compound	space group	case	functional	remark	ΔE_sub [eV]
WGeSi	#107	Sb_Ge, 1 in 9	optB88-vdW	doubtful: it includes the strain energy of another functional's geometry	1.7